1. tetragonal Sn3Pt12Mn [P4/mmm, No. 123]: DFT-r2SCAN unsigned on-site spin magnetic moment (Mn, w/ SOC) 4.17 μ_B, total spin magnetic moment with spin-orbit coupling 5.20 μB per formula unit
2. orthorhombic Zn6Au5Ag [Immm, No. 71]: DFT-r2SCAN real permittivity ε′ at 633 nm -13, imaginary part of the relative permittivity at 633 nm 11
3. triclinic C26H18N6O12 [P-1, No. 2]: r²SCAN+rVV10 shifted to the HSE06 gap long-wavelength limit of the optical refractive index n∞ 1.88, optical permittivity ε_opt 3.54, n(589 nm) 1.98, Δn (long-wavelength limit) 0.657, Δn(589 nm) 0.796, reciprocal dispersive power 11
4. orthorhombic MnAg2GeS4 [Pna21, No. 33]: DFT-r2SCAN cell volume per atom 22.1 Å³/atom
5. rhombohedral In4B6O15 [R3, No. 146]: DFT-r2SCAN formation enthalpy -2.24 eV/atom
6. tetragonal MoTiN [P4/nmm, No. 129]: DFT-r2SCAN lightness (L*) 81, a* (CIELAB colour) -3, CIELAB yellow-blue coordinate b* 4, CIELAB chroma C* 5
7. monoclinic C10H10O6 [C2/c, No. 15]: r²SCAN+rVV10 splitting of the top two valence bands 0.39 eV
8. Sc3Nb [Pmm2]: DFT-r2SCAN shear elastic modulus 37.2 GPa, E 96.2 GPa, Poisson's ratio 0.29, ρ 4.23 g cm⁻³, bulk modulus 77.9 GPa, universal anisotropy index A^U 0.06
9. monoclinic PuRb2O2Br4 [C2/m, No. 12]: r²SCAN+rVV10 E_above_hull 77 meV/atom, atomization energy per atom 3.93 eV/atom, ρ 4.73 g cm⁻³, heat of formation with spin-orbit effects included -2.076 eV/atom
10. tetragonal V4MgO9 [P4/n, No. 85]: r²SCAN+U electron effective mass m* 13.00 mₑ
11. orthorhombic In2Ni4LaCa [Pmm2, No. 25]: DFT-r2SCAN free-carrier plasma frequency 3.64 eV, root-mean-square Fermi velocity 3.65 ×10⁵ m/s, resistivity–mean free path product (ρλ) 14.8 ×10⁻¹⁶ Ω m², min. plasma freq. 3.54 eV, highest plasma frequency ωp in any direction 3.75 eV, resistivity–mean free path product along the best axis 13.6 ×10⁻¹⁶ Ω m²
12. rhombohedral PdBi2SrO6 [R3, No. 146]: DFT-r2SCAN bandgap (r2SCAN, SOC not included) 1.29 eV
13. triclinic C16H13FO2S [P-1, No. 2]: r²SCAN+rVV10 E_above_hull 227 meV/atom, atomization energy per atom 5.11 eV/atom, ρ 1.51 g cm⁻³
14. MgAu2Sb [P4/mmm]: DFT-r2SCAN mean Bader atomic volume of magnesium 6.0 Å^3, mean Bader atomic volume of gold 25.0 Å^3, mean Bader atomic volume of antimony 23.8 Å^3
15. orthorhombic ordered BaGa1.5Al0.5 [Fmmm, No. 69]: DFT-r2SCAN DOS at EF 0.59 per eV per atom
16. tetragonal Ni5La2C3 [P4/mbm, No. 127]: DFT-r2SCAN imaginary part of the dielectric constant due to interband transitions at 0.5 eV 60, imaginary part of the dielectric constant due to interband transitions at 0.75 eV 33, imaginary part of the dielectric constant due to interband transitions at 1 eV 26, imaginary part of the dielectric constant due to interband transitions at 1.25 eV 26, imaginary part of the dielectric constant due to interband transitions at 1.5 eV 22, imaginary part of the dielectric constant due to interband transitions at 2 eV 13
17. orthorhombic AgCs4I3 [Cmmm, No. 65]: r²SCAN+rVV10 shifted to the HSE06 gap n (E ∥ a, λ = 589 nm) 1.97, refractive index along the b axis at 589 nm 1.96, refractive index for 589 nm light polarised parallel to the c-axis 2.03
18. trigonal RuGd6Si2S14 [P3, No. 143], 99Ru Mössbauer spectroscopy: DFT-r2SCAN Ru IS vs. Ru metal -0.73 mm/s, Ru quadrupole coupling constant -0.03 mm/s, Vzz(Ru) -0.34 ×10²¹ V/m², EFG asymmetry (Ru) 0.08
19. orthorhombic VMg3O4 [Cmmm, No. 65]: r²SCAN+U rate of change of the band gap with pressure 37.9 meV/GPa, calculated band-gap deformation potential dE_g/d ln V -6.50 eV, calculated direct-gap volume deformation potential aV -6.64 eV, logarithmic derivative of the magnetic moment with respect to volume 0.17, bulk modulus 171 GPa
20. monoclinic PmSeCl [P21/m, No. 11]: r²SCAN+rVV10 cell volume per atom 28.0 Å³/atom
21. SrIn4Ge2 [Cmmm]: DFT-r2SCAN volume-specific absorption cross-section σ_abs/V of a small sphere in H₂O (400–700 nm) 11 μm²/μm³, volume-specific absorption cross-section σ_abs/V of a small sphere in H₂O (700–1350 nm) 3.1 μm²/μm³
22. triclinic CuNa2Si4O10 [P-1, No. 2]: DFT-HSE06 largest absolute integrated magnetization in any Cu atomic sphere 0.78 μ_B
23. orthorhombic Zn3AuY2 [Fmmm, No. 69]: DFT-r2SCAN average net Bader charge per Y atom 1.70 e, average net Bader charge per Au atom -1.61 e, average net Bader charge per Zn atom -0.60 e
24. monoclinic CuLaSrSbO6 [Pc, No. 7]: DFT-r2SCAN E_above_hull 31 meV/atom, atomization energy per atom 5.27 eV/atom, ρ 6.55 g cm⁻³, heat of formation with spin-orbit effects included -2.348 eV/atom